r²SCAN+rVV10 with HSE06 band edges gives Eu on Ag's site in Ag2BeSnSe4 in I-42m (in the growth that favours it most) (remark: further charges may be stable) a defect formation energy with EF halfway between the VBM and CBM of 1.37 eV.

r²SCAN+rVV10 gives Cl1 O1 Sc1 in Pmmn a volume of 18 Å^3/atom.

HSE06 hybrid DFT predicts that a vacancy on the H sublattice (V_H) in C22H24N4O4Zn in P-1 (Wyck. 2i, x/a = 0.35, y/b = 0.5, z/c = 0.93) has a transition level ε(+/0) measured from the VBM of 2.28 eV, a transition level ε(+/0) measured down from the CBM of 0.59 eV, a transition level ε(0/-) measured from the VBM of 2.60 eV and a transition level ε(0/-) measured down from the CBM of 0.26 eV.

r2SCAN meta-GGA predicts that the (01-12) facet of K2 O8 Rb1 Tb1 V2 in P-3m1 (terminated by O over KO) has a surface energy σ of 0.5 J/m².